Calculated properties

α-quartz GeO2 (P3121), N dopant on an O site next to a N dopant on an O site, charge +1, spin 1/2, about C1 symmetry, nucleus: Ge with 3 O at 1.71 to 1.74 Å and 1 N at 1.92 Å, 2.72 Å from the atom with the most spin
functional: DFT-HSE06
remark: the isotropic part lacks core polarization
a_iso(⁷³Ge): 7.27 MHz
⁷³Ge axial hyperfine parameter b (defined by A∥ = a + 2b): 0.39 MHz

zinc-blende Si0.5Ge0.5, Cd dopant on a Si site, an ordered alloy, charge 0, spin 1, about C3v symmetry, nucleus: Ge with 3 Si at 2.37 Å and 1 Cd at 2.50 Å, 4.21 Å from the atom with the most spin
functional: r²SCAN on HSE06 geometries
remark: the ground state is unsure; probably depends on the cell's size; rough, as it's sensitive to the k-mesh; the isotropic part lacks core polarization
a_iso(⁷³Ge): 2.71 MHz
⁷³Ge axial hyperfine parameter b (defined by A∥ = a + 2b): 0.35 MHz

diamond-cubic Ge (Fd-3m), vacancy of Ge next to interstitial H, at the measured lattice, charge -2, spin 1/2, about Cs symmetry, nucleus: Ge with 4 Ge at 2.45 to 2.46 Å, 4.27 Å from the atom with the most spin, mean of 2 alike
functional: DFT-HSE06
remark: probably depends on the cell's size; sensitive to the k-mesh; the isotropic part lacks core polarization
a_iso(⁷³Ge): -4.12 MHz
⁷³Ge axial hyperfine parameter b (defined by A∥ = a + 2b): -1.21 MHz